Simulation summary

We ran revTPSS on PdNi2Co2Si10 (Imm2, no. 44) (remark: doubtful: it includes the strain energy of another functional's geometry) and found that its mixing energy relative to Co2Ni3Si10 and Co2Pd3Si10 in the Immm structure is 9.324 meV atom⁻¹.